Computed values

Formula; Space group; Theory; Result
Pt2CdSi; Pmmn; r2SCAN; "unscreened plasma energy of free electrons 6.15 eV; least unscreened plasma energy over polarisations 5.01 eV; lowest plasmon 17.62 eV; plasmonic quality −ε1/ε2 at 633 nm 0.11; sunlight absorbed by an opaque piece 39 %; daylight through a 10 nm film 29 %"
SrBi2Sb; P4/mmm, no. 123; r2SCAN+rVV10; "unscreened plasma energy of free electrons 6.82 eV; least unscreened plasma energy over polarisations 6.65 eV; lowest plasmon 13.36 eV; plasmonic quality −ε1/ε2 at 633 nm 1.3; sunlight absorbed by an opaque piece 22 %; daylight through a 10 nm film 24 %"
Y2PdPt3Al4; P-4m2, no. 115; r2SCAN; "unscreened plasma energy of free electrons 4.39 eV; least unscreened plasma energy over polarisations 3.01 eV; lowest plasmon 14.71 eV; plasmonic quality −ε1/ε2 at 633 nm 0.64; sunlight absorbed by an opaque piece 35 %; daylight through a 10 nm film 37 %"
MoNi4Pt3; I4/mmm, no. 139; r2SCAN; "unscreened plasma energy of free electrons 4.16 eV; least unscreened plasma energy over polarisations 3.50 eV; lowest plasmon 22.81 eV; plasmonic quality −ε1/ε2 at 633 nm 0.45; sunlight absorbed by an opaque piece 28 %; daylight through a 10 nm film 12 %"
TaRuAs; Pnma, no. 62; r2SCAN; "unscreened plasma energy of free electrons 1.98 eV; least unscreened plasma energy over polarisations 1.58 eV; lowest plasmon 23.06 eV; sunlight absorbed by an opaque piece 44 %; daylight through a 10 nm film 16 %; width of hyperbolic range 0.00 eV"
Ru2GaSn; Fm-3m; r2SCAN; "unscreened plasma energy of free electrons 6.38 eV; lowest plasmon 19.73 eV; sunlight absorbed by an opaque piece 45 %; daylight through a 10 nm film 26 %; mean interband ε2 from 800 to 2500 nm 4.6"
ScRh4B4; P42/nmc; r2SCAN; "unscreened plasma energy of free electrons 3.60 eV; least unscreened plasma energy over polarisations 3.17 eV; lowest plasmon 22.40 eV; sunlight absorbed by an opaque piece 44 %; daylight through a 10 nm film 21 %; width of hyperbolic range 0.00 eV"
Mg5Ag2Ga; Pbam, no. 55; r2SCAN; "unscreened plasma energy of free electrons 5.11 eV; least unscreened plasma energy over polarisations 4.83 eV; lowest plasmon 11.05 eV; plasmonic quality −ε1/ε2 at 633 nm 1.3; sunlight absorbed by an opaque piece 20 %; daylight through a 10 nm film 18 %"
La5ZnGa4; P4/mmm, no. 123; r2SCAN; "unscreened plasma energy of free electrons 3.29 eV; least unscreened plasma energy over polarisations 2.98 eV; lowest plasmon 12.42 eV; plasmonic quality −ε1/ε2 at 633 nm 0.11; sunlight absorbed by an opaque piece 38 %; daylight through a 10 nm film 18 %"
SrCaGaSi; Amm2; r2SCAN; "unscreened plasma energy of free electrons 2.39 eV; least unscreened plasma energy over polarisations 1.09 eV; lowest plasmon 12.15 eV; sunlight absorbed by an opaque piece 57 %; daylight through a 10 nm film 30 %; width of hyperbolic range 0.40 eV"
YbFe2Ge2; I4/mmm, no. 139; r2SCAN; "unscreened plasma energy of free electrons 3.72 eV; lowest plasmon 16.83 eV; sunlight absorbed by an opaque piece 47 %; daylight through a 10 nm film 33 %; width of hyperbolic range 0.00 eV; mean interband ε2 from 800 to 2500 nm 30"
Mg5Au6In; Immm, no. 71; r2SCAN; "unscreened plasma energy of free electrons 7.36 eV; least unscreened plasma energy over polarisations 6.88 eV; lowest plasmon 14.04 eV; plasmonic quality −ε1/ε2 at 633 nm 1.9; sunlight absorbed by an opaque piece 16 %; daylight through a 10 nm film 21 %"
ZrReSi; P-62m, no. 189; r2SCAN; "unscreened plasma energy of free electrons 2.27 eV; least unscreened plasma energy over polarisations 1.75 eV; lowest plasmon 20.90 eV; sunlight absorbed by an opaque piece 50 %; daylight through a 10 nm film 15 %; width of hyperbolic range 0.00 eV"
CaMgTl2; Fm-3m; r2SCAN; "unscreened plasma energy of free electrons 5.41 eV; lowest plasmon 10.60 eV; plasmonic quality −ε1/ε2 at 633 nm 3.5; sunlight absorbed by an opaque piece 17 %; daylight through a 10 nm film 50 %; mean interband ε2 from 800 to 2500 nm 37"
Sr4LaAg5; P4/mmm, no. 123; r2SCAN; "unscreened plasma energy of free electrons 4.16 eV; least unscreened plasma energy over polarisations 3.69 eV; lowest plasmon 10.14 eV; plasmonic quality −ε1/ε2 at 633 nm 0.18; sunlight absorbed by an opaque piece 40 %; daylight through a 10 nm film 44 %"
Gd2CCl; R-3m; r2SCAN; "unscreened plasma energy of free electrons 3.05 eV; least unscreened plasma energy over polarisations 1.99 eV; lowest plasmon 12.70 eV; sunlight absorbed by an opaque piece 65 %; daylight through a 10 nm film 65 %; width of hyperbolic range 0.40 eV"
CaNiGa; P4/nmm, no. 129; r2SCAN; "unscreened plasma energy of free electrons 4.31 eV; least unscreened plasma energy over polarisations 2.89 eV; lowest plasmon 12.89 eV; plasmonic quality −ε1/ε2 at 633 nm 0.41; sunlight absorbed by an opaque piece 41 %; daylight through a 10 nm film 39 %"
ScIrGa3; Pm-3m; r2SCAN; "unscreened plasma energy of free electrons 3.01 eV; lowest plasmon 16.88 eV; sunlight absorbed by an opaque piece 47 %; daylight through a 10 nm film 24 %; mean interband ε2 from 800 to 2500 nm 34"
YScAl; Cmcm, no. 63; r2SCAN; "unscreened plasma energy of free electrons 3.23 eV; least unscreened plasma energy over polarisations 2.21 eV; lowest plasmon 13.08 eV; sunlight absorbed by an opaque piece 46 %; daylight through a 10 nm film 22 %; width of hyperbolic range 0.00 eV"
Sc2Ir5Sn; Pbam, no. 55; r2SCAN; "unscreened plasma energy of free electrons 2.92 eV; least unscreened plasma energy over polarisations 2.40 eV; lowest plasmon 13.31 eV; sunlight absorbed by an opaque piece 43 %; daylight through a 10 nm film 14 %; width of hyperbolic range 0.00 eV"
Sc2Rh3Si5; Ibam, no. 72; r2SCAN; "unscreened plasma energy of free electrons 2.73 eV; least unscreened plasma energy over polarisations 2.39 eV; lowest plasmon 19.11 eV; sunlight absorbed by an opaque piece 48 %; daylight through a 10 nm film 30 %; width of hyperbolic range 0.00 eV"
CuAu5Si; P4/mmm; r2SCAN; "unscreened plasma energy of free electrons 7.29 eV; plasmonic quality −ε1/ε2 at 633 nm 1.6; sunlight absorbed by an opaque piece 23 %; daylight through a 10 nm film 37 %; width of hyperbolic range 0.00 eV; mean interband ε2 from 800 to 2500 nm 35"
Ag5ZnGa2; Pbam, no. 55; r2SCAN; "unscreened plasma energy of free electrons 7.83 eV; least unscreened plasma energy over polarisations 7.73 eV; lowest plasmon 9.80 eV; plasmonic quality −ε1/ε2 at 633 nm 3.1; sunlight absorbed by an opaque piece 16 %; daylight through a 10 nm film 37 %"
Mg6RhIr; Pmm2, no. 25; r2SCAN; "unscreened plasma energy of free electrons 4.84 eV; least unscreened plasma energy over polarisations 4.41 eV; lowest plasmon 13.88 eV; plasmonic quality −ε1/ε2 at 633 nm 0.35; sunlight absorbed by an opaque piece 36 %; daylight through a 10 nm film 26 %"